DFT results

## amorphous mixed oxide of indium, gallium and zinc in the atomic proportions 10:1:1, O atom (of a hydroxyl; neighbours In at 2.25 Å (which has 6 O), In at 2.27 Å (6 O), In at 2.28 Å (6 O); H at 0.983 Å; 0.98 Å from the defect) at interstitial H (charge +1; as a hydroxyl; nearest metals In at 2.8 Å, In at 2.9 Å, In at 2.9 Å, In at 3.0 Å and In at 3.0 Å)
LAK with a full core hole on r2SCAN geometries results
remark: such values missed their lab check; a learned potential made the glass; includes a lasting rearrangement of the glass
O K-edge absorption onset shift relative to the same atom without the defect: 1.75 eV
O K-edge NEXAFS centroid shift referenced to the same atom without the defect: 1.18 eV

## Ru_Cu at the (211) twin boundary in θ-CuAl2, 1.36 solute atoms per nm²
r²SCAN results
remark: not checked against measurements; may include another fault beside the boundary
segregation energy relative to the equivalent site in bulk CuAl2 (negative if bound), most stable site: -0.36 eV